Task: estimate the r2SCANh result for orthorhombic HfOF2 in Pnma.
Answer: calculated Eg (direct) 6.92 eV, calculated Eg^SOC 6.83 eV, density 7.67 g cm⁻³ and E_compound − E_competing phases 67 meV atom⁻¹

Q: What does r2SCAN give for τ-MnAl in P4/mmm?
A: The total magnetic moment per atom is 0.00 μB/atom.